1. Mg2B2O5 (P-1): r2SCAN, averaged at 300 K mean hole mass 5.12 mₑ
2. SbF$_{3}$ (Ama2, orthorhombic): HSE06 with spin-orbit coupling linear coefficient of the valence edge's spin splitting in HSE06 0.18 eV Å, overall share of the conduction edge's spins on one axis in HSE06 100 %, excess of the least direct gap over the band gap with spin-orbit coupling in HSE06 0.21 eV, overall share of the valence edge's spins on one axis in HSE06 69 %, valley splitting of the valence edge in HSE06 0.000 meV